| formula | space group | case | functional | shift of the outer Cu atoms toward the vacuum, relative to the slab midplane [Å] |
|---|---|---|---|---|
| L12 Cu3Au | Pm-3m | (110) surface, ending in half a plane of Cu over CuAu | DFT (r2SCAN) | -0.26 |